Simulation summary

CsRbAl2I8 (R-3, #148) by r2SCAN+rVV10 -> magnitude of the Rb quadrupole coupling constant 0.359 MHz, highest nuclear quadrupole resonance frequency of rubidium 0.180 MHz, zz component of the Al electric-field-gradient tensor in its principal axis system -0.35 ×10²¹ V/m², η of the EFG at Al 0.00, magnitude of the Al quadrupole coupling constant 1.22 MHz, highest nuclear quadrupole resonance frequency of aluminum 0.367 MHz